Simulation summary

## amorphous In-Ga-Zn-O (In:Ga:Zn = 10:1:1), In atom (bonded to 5 O; to 6 O without the defect; 2.45 Å from the defect) at an O vacancy (charge +2; the missing O was bonded to 3 In and 1 Zn; nearest metals In at 2.5 Å, In at 2.5 Å, In at 2.6 Å, Zn at 2.7 Å and In at 3.3 Å)
LAK on r2SCAN geometries results
remark: such values missed their lab check, which had only other elements; a learned potential made the glass
quadrupole coupling constant C_Q of ¹¹⁵In: 277 MHz

## amorphous In-Ga-Zn oxide (In:Ga:Zn = 2:1:2), In atom (bonded to 5 O at 2.07 to 2.32 Å), defect-free, quenched sample 1
HSE06 on r2SCAN geometries results
remark: such values missed their lab check, which had only other elements; a learned potential made the glass
quadrupole coupling constant C_Q of ¹¹⁵In: 266 MHz

## amorphous In-Ga-Zn oxide (In:Ga:Zn = 4:1:1), In atom (bonded to 5 O at 2.10 to 2.22 Å), defect-free, quenched sample 4
HSE06 on r2SCAN geometries results
remark: such values missed their lab check, which had only other elements; a learned potential made the glass
quadrupole coupling constant C_Q of ¹¹⁵In: 348 MHz

## a-In-Zn-O (cation ratio In:Zn = 1:3), In atom (bonded to 5 O and 1 H; to 6 O without the defect; 1.93 Å from the defect) at an O vacancy holding one H (charge +1; as H on metal; the missing O was bonded to 2 In and 2 Zn; nearest metals In at 2.1 Å, Zn at 2.2 Å, In at 2.5 Å, Zn at 2.7 Å and Zn at 2.7 Å)
LAK on r2SCAN geometries results
remark: such values missed their lab check, which had only other elements; a learned potential made the glass
quadrupole coupling constant C_Q of ¹¹⁵In: 138 MHz

## a-In-Ga-O (cation ratio In:Ga = 1:2), In atom (bonded to 5 O at 2.06 to 2.31 Å), defect-free, quenched sample 2
r2SCAN with semicore states results
remark: such values missed their lab check, which had only other elements; a learned potential made the glass
quadrupole coupling constant C_Q of ¹¹⁵In: 345 MHz

## amorphous In-Ga-Zn-O (In:Ga:Zn = 4:2:3), In atom (bonded to 5 O and 1 H; to 5 O without the defect; 2.05 Å from the defect) at an O vacancy holding one H (charge -1; as H on metal; the missing O was bonded to 3 In and 1 Zn; nearest metals In at 1.9 Å, In at 2.2 Å, In at 2.2 Å, In at 2.4 Å and Zn at 2.9 Å)
HSE06 on r2SCAN geometries results
remark: such values missed their lab check, which had only other elements; a learned potential made the glass; it may ionize in a larger cell; metals trap two of the electrons, and in HSE06 such forms are almost never as stable as charge +1
quadrupole coupling constant C_Q of ¹¹⁵In: 281 MHz

## amorphous In-Ga-Zn-O (In:Ga:Zn = 5:1:3), In atom (bonded to 5 O; 4.00 Å from the defect) at interstitial H (charge -1; as H on metal; nearest metals In at 2.0 Å, In at 2.0 Å, Zn at 2.4 Å, Zn at 2.8 Å and In at 3.6 Å)
r²SCAN results
remark: such values missed their lab check, which had only other elements; a learned potential made the glass; usually not the lowest form at this charge; the sign means little, as η is near 1
quadrupole coupling constant C_Q of ¹¹⁵In: -174 MHz
quadrupole asymmetry parameter η: 0.90

## amorphous In-Ga-Zn-O (In:Ga:Zn = 5:1:6), In atom (bonded to 5 O; 3.77 Å from the defect) at interstitial H (charge -1; as H on metal; nearest metals In at 2.1 Å, In at 2.2 Å, In at 2.2 Å, In at 2.9 Å and Zn at 2.9 Å)
LAK on r2SCAN geometries results
remark: such values missed their lab check, which had only other elements; a learned potential made the glass; usually not the lowest form at this charge
quadrupole coupling constant C_Q of ¹¹⁵In: 185 MHz